When Al on Si's site in Ca4Al2Si2O11 (C2) is calculated with r2SCAN with HSE06 band edges (remark: further charges may be stable), the ZPL energy for electron capture by the 0 charge state is 5.48 eV, the structural relaxation energy after a defect of charge 0 captures an electron is 1.32 eV, the mean energy of the phonons coupled to electron capture by a center of charge 0 is 67 meV, the lower bound on the electron–phonon coupling strength (Huang–Rhys S) for electron capture at defect charge 0 is 19.6, the classical electron capture barrier ΔE_b (initial charge 0) is 3.29 eV and the vertical emission energy for radiative electron capture by the 0 state is 4.16 eV.